Computed values

## Nb4N3 (space group No. 139), palladium impurity atoms dissolved, chemical-potential range limited by precipitation of the pure elements or by vacancies forming spontaneously, without other compounds as competing phases
r2SCAN results
remark: this method missed its lab check
equilibrium activation energy for diffusion by the Nb vacancy mechanism, relative to its most stable site (Nb-rich limit): 4.88 eV
Q (V_Nb mechanism, equilibrium, N-rich, from the most stable site): 3.25 eV